At the transition-state theory on HSE06-D3(BJ)//r2SCAN+rVV10 level, the reaction O-H* + HfCpCl3 → O-HfCl3* + CpH (HfCpCl3 = trichloro(cyclopentadienyl)hafnium) at a full inhibitor layer of bis(dimethylamino)dimethylsilane (bound by SiMe2(NMe2)2 + H* → SiC4H12N* + C2H7N; 2.1 per nm²) on a-SiO₂ with a surface OH coverage of 4.1 per nm² (lateral cell area 1.45 nm², under 10 Pa of gas) (remark: not checked against measurements; an unconfirmed saddle; one patch of a glass that a learned potential made; the slab has a lower form; with estimated vibrations) shows a log10 of the rate constant of the reaction from the adsorbed state in s⁻¹ (250 °C) of -9.4.